compound  case  theory  remark  impurity segregation energy at the preferred site with respect to an interstitial position in bulk Rh (negative = exothermic) [eV]
H solute atom in the Σ9 (114)/[1-10] symmetric tilt GB of face-centred cubic Rh  one solute atom per 1.23 nm²  RPBE  the same calculation in r2SCAN missed its lab check  -0.18
O at the Rh(111)/TiN(001) coincidence interface  one solute atom per 1.00 nm², matched at 16:11 surface cells, rotated by 4.3°, TiN strained by 2.4% and -0.8%  DFT (r2SCAN)  not checked against measurements; an idealized interface, with no sites tried inside the TiN  -2.04
O at the Rh(111)/TaN(0001) coincidence interface with Ta-terminated WC-type TaN  one solute atom per 1.00 nm², matched at 16:13 surface cells, rotated by 13.9°, TaN strained by 1.5% and 1.5%  DFT (PBEsol)  not checked against measurements; an idealized interface, with no sites tried inside the TaN  -3.65
boron at the coincidence-lattice interface of rhodium (111) with the (0001) face of β-phase Si₃N₄  one solute atom per 1.56 nm², matched at 25:3 surface cells, rotated by 30°, Si3N4 strained by 2% and 2%  DFT (PBEsol)  not checked against measurements; an idealized interface, with no sites tried inside the Si3N4  -0.86